Computed values

| Crystal | System | Functional | Remark | ²⁹Si principal hyperfine coupling constant (smallest in magnitude) [MHz] | Intermediate-magnitude principal value of the ²⁹Si hyperfine tensor [MHz] | Largest-magnitude principal component of A(²⁹Si) [MHz] |
|---|---|---|---|---|---|---|
| silicon-I | interstitial Mn, charge 0, spin 3/2, about C3v symmetry, nucleus: Si with 4 Si at 2.35 to 2.36 Å, 5.94 Å from the atom with the most spin, mean of 3 alike | HSE06 | the isotropic part lacks core polarization | 4.71 | 5.08 | 5.12 |
| 4H-silicon carbide | substitutional O on the C site adjacent to interstitial O, 4H polytype, charge +1, spin 1/2, on the hexagonal site of C, about Cs symmetry, nucleus: Si with 3 C at 1.87 to 1.89 Å, with the most spin | HSE06 | this charge is never the stable one; the isotropic part lacks core polarization | -409 | -413 | -594 |